DFT results

Compound & Symmetry & Case & Method & Remark & Highest optical phonon frequency at Γ [cm⁻¹] \\
\hline
ordered Mg0.25Cd0.25Hg0.5Se & Pm & on the lattice of MgCdHg2S4 & PET-MAD-S 1.6 (machine-learned potential) & without LO-TO splitting & 333 \\
RuPt & P4/mmm & +6.75% shear strain between [100] and [001] & r²SCAN & without LO-TO splitting & 227 \\